Computed values

Cr2Ir3Zn in P4/mmm | r2SCAN meta-GGA | worst-axis resistivity scaling figure of merit ρ_0 × λ 20.1 ×10⁻¹⁶ Ω m²
Ca2IrCu in P4/mmm | r2SCAN meta-GGA | worst-axis resistivity scaling figure of merit ρ_0 × λ 21.1 ×10⁻¹⁶ Ω m²
BaBi2Sb in C2/m | r2SCAN+rVV10 | worst-axis resistivity scaling figure of merit ρ_0 × λ 92.0 ×10⁻¹⁶ Ω m²
Ca2Pt3Ge5 in #36 | r2SCAN meta-GGA | worst-axis resistivity scaling figure of merit ρ_0 × λ 75.8 ×10⁻¹⁶ Ω m²
Sr3Ag3Al in #12 | r2SCAN meta-GGA | worst-axis resistivity scaling figure of merit ρ_0 × λ 44.9 ×10⁻¹⁶ Ω m²
Co4Al in #87 | r2SCAN meta-GGA | worst-axis resistivity scaling figure of merit ρ_0 × λ 10.9 ×10⁻¹⁶ Ω m² | spin polarization of the current 76 %
VCuZn6 in #38 | r2SCAN meta-GGA | worst-axis resistivity scaling figure of merit ρ_0 × λ 32.9 ×10⁻¹⁶ Ω m²
ordered Hf0.5Ti0.5P in #186 | r2SCAN meta-GGA | worst-axis resistivity scaling figure of merit ρ_0 × λ 38.0 ×10⁻¹⁶ Ω m²